Calculated properties

- Sc4PtIn3 (110) [P4/mmm, tetragonal], 6.8 Å film: AM05 (remark: doubtful: it includes the strain energy of another functional's geometry) surface energy γ 1.21 J/m²
- MgSc2O [R3m], (11-20) surface, 9.6 Å film: optB86b-vdW (remark: doubtful: it includes the strain energy of another functional's geometry) surface energy γ 1.28 J/m²